First-principles data

formula; case; method; remark; result
a-In–Ga–Zn–O with cation ratio In:Ga:Zn = 4:2:3; "Zn atom (neighbours O at 1.91, 1.95 and 2.09 Å; H at 1.68 Å; nearest metal In at 3.03 Å; 1.68 Å from the defect) at an O vacancy holding one H (charge 0; as H on metal; the missing O was bonded to 1 In, 1 Ga and 2 Zn; nearest metals Zn at 1.8 Å, Ga at 1.9 Å, Zn at 2.1 Å, In at 2.6 Å and Zn at 3.3 Å)"; r²SCAN; "not checked against measurements; a learned potential made the glass; it may ionize in a larger cell; the isotropic part lacks core polarization; this form is never the stable one in HSE06"; "isotropic HFCC of ⁶⁷Zn 5.5 MHz; smallest-magnitude ⁶⁷Zn A-tensor principal component 3.3 MHz; ⁶⁷Zn HFC tensor principal value of intermediate magnitude 4.3 MHz; largest-magnitude principal value of the ⁶⁷Zn hyperfine tensor 8.9 MHz"
a-GaZnO (Ga:Zn = 2:1); "Zn atom (neighbours O at 1.96, 1.98, 1.98, 2.02 and 2.36 Å; nearest metal Ga at 3.07 Å; 2.06 Å from the defect) at an O vacancy with one H 3.6 Å away (charge 0; as H on metal; the missing O was bonded to 2 Ga and 1 Zn; the metals nearest to the vacant site are Ga at 1.6 Å, Ga at 1.8 Å, Zn at 2.1 Å, Ga at 3.2 Å and Ga at 3.3 Å)"; LAK on r2SCAN geometries; "not checked against measurements; a learned potential made the glass; the isotropic part lacks core polarization; this form is never the stable one in HSE06"; "isotropic HFCC of ⁶⁷Zn -5.3 MHz; smallest-magnitude ⁶⁷Zn A-tensor principal component -4.9 MHz; ⁶⁷Zn HFC tensor principal value of intermediate magnitude -5.4 MHz; largest-magnitude principal value of the ⁶⁷Zn hyperfine tensor -5.6 MHz"
amorphous Ga-Zn oxide (Ga:Zn = 1:1); "metal with the most spin at an O vacancy holding one H (charge 0; with one electron trapped on metals)"; LAK on r2SCAN geometries; "not checked against measurements; a learned potential made the glass; the isotropic part lacks core polarization; such forms are almost never the stable ones; most sites may ionize in a larger cell; some sites aren't minima in HSE06"; "mean isotropic ⁶⁷Zn hyperfine coupling constant over 9 sites where that is Zn 496 MHz; lowest isotropic ⁶⁷Zn hyperfine coupling constant among 9 sites where that is Zn 337 MHz; ⁶⁷Zn isotropic hyperfine interaction, maximum over 9 Zn sites 736 MHz; variation (1σ) of the isotropic hyperfine coupling constant of the ⁶⁷Zn nucleus over 9 sites where that metal is Zn 154 MHz"
amorphous InGaZnO4 of low density (4.75 g/cm³); "Zn atom (neighbours O at 1.83, 1.85 and 2.40 Å; nearest metal In at 2.80 Å; 2.42 Å from the defect) at an O vacancy holding one H (charge 0; as H on metal; the missing O was bonded to 2 In and 1 Zn; nearest metals In at 1.6 Å, Zn at 2.4 Å, In at 2.4 Å, Ga at 3.0 Å and In at 3.7 Å)"; LAK on r2SCAN geometries; "not checked against measurements; a learned potential made the glass; it may ionize in a larger cell; the isotropic part lacks core polarization; this form is never the stable one in HSE06"; "isotropic HFCC of ⁶⁷Zn 122 MHz; smallest-magnitude ⁶⁷Zn A-tensor principal component 109 MHz; ⁶⁷Zn HFC tensor principal value of intermediate magnitude 117 MHz; largest-magnitude principal value of the ⁶⁷Zn hyperfine tensor 141 MHz"
amorphous In-Ga-Zn oxide (In:Ga:Zn = 2:3:1); "Zn atom (neighbours O at 1.88, 1.91, 2.09 and 2.18 Å; nearest metal Ga at 2.90 Å; 5.64 Å from the defect) at an O vacancy with one H 6.0 Å away (charge 0; as H on metal; the missing O was bonded to 1 In and 2 Ga; the metals nearest to the vacant site are In at 2.0 Å, Zn at 2.2 Å, Ga at 2.5 Å, Ga at 3.0 Å and In at 3.1 Å)"; HSE06 on r2SCAN geometries; "not checked against measurements; a learned potential made the glass; the isotropic part lacks core polarization; this form is never the stable one in HSE06"; "isotropic HFCC of ⁶⁷Zn 32.0 MHz; smallest-magnitude ⁶⁷Zn A-tensor principal component 22.3 MHz; ⁶⁷Zn HFC tensor principal value of intermediate magnitude 30.0 MHz; largest-magnitude principal value of the ⁶⁷Zn hyperfine tensor 43.8 MHz"
a-InZnO (In:Zn = 1:5); "Zn atom (neighbours O at 1.97, 2.00 and 2.02 Å; nearest metal Zn at 2.72 Å; 1.91 Å from the defect) with the most spin in its sphere at an O vacancy with one H 2.1 Å away (charge 0; as H on metal; the missing O was bonded to 4 Zn; the metals nearest to the vacant site are Zn at 1.9 Å, Zn at 2.0 Å, Zn at 2.1 Å, Zn at 2.4 Å and Zn at 2.7 Å)"; HSE06 on r2SCAN geometries; "not checked against measurements; a learned potential made the glass; it may ionize in a larger cell; the isotropic part lacks core polarization; this form is never the stable one in HSE06"; "isotropic HFCC of ⁶⁷Zn 322 MHz; smallest-magnitude ⁶⁷Zn A-tensor principal component 313 MHz; ⁶⁷Zn HFC tensor principal value of intermediate magnitude 313 MHz; largest-magnitude principal value of the ⁶⁷Zn hyperfine tensor 339 MHz"
a-GaZnO (Ga:Zn = 1:5); "Zn atom (neighbours O at 1.92, 1.94, 1.95 and 1.98 Å; nearest metal Zn at 2.90 Å; 4.97 Å from the defect) at an O vacancy holding one H (charge 0; as H on metal; the missing O was bonded to 1 Ga and 2 Zn; nearest metals Zn at 1.6 Å, Ga at 1.9 Å, Zn at 1.9 Å, Zn at 3.1 Å and Zn at 3.5 Å)"; LAK on r2SCAN geometries; "not checked against measurements; a learned potential made the glass; it may ionize in a larger cell; the isotropic part lacks core polarization; this form is never the stable one in HSE06"; "isotropic HFCC of ⁶⁷Zn 14.5 MHz; smallest-magnitude ⁶⁷Zn A-tensor principal component 13.1 MHz; ⁶⁷Zn HFC tensor principal value of intermediate magnitude 13.9 MHz; largest-magnitude principal value of the ⁶⁷Zn hyperfine tensor 16.7 MHz"